Q: What does DFT (PBE) give for the (001) facet of gamma-AlLiO<sub>2</sub> (film thickness 4.7 Å)?
A: The electron affinity (EA) is 2.57 eV.

Q: What does DFT (PBEsol) give for a Cd<sub>Bi</sub> center (site 1 of 2) in ScBi<sub>2</sub>GaO<sub>6</sub> (scandium bismuth gallium oxide) (space group R3, No. 146) (1 in every 8 substituted)?
A: The energy of substitution is 1.74 eV.

Task: estimate the PBE+D3(BJ) result for an isolated sheet of InTe (indium telluride) (space group R3m, No. 160) (3L) (remark: doubtful).
Answer: ionisation energy 4.89 eV

Q: What does EAM (force field) give for intermetallic AgPt (space group P4/mmm, No. 123) (remark: doubtful: the cell and its end members may not have kept one structure)?
A: The ΔE<sub>mix</sub> vs. Fm-3m Ag and Fm-3m Pt is 241.3 meV atom⁻¹.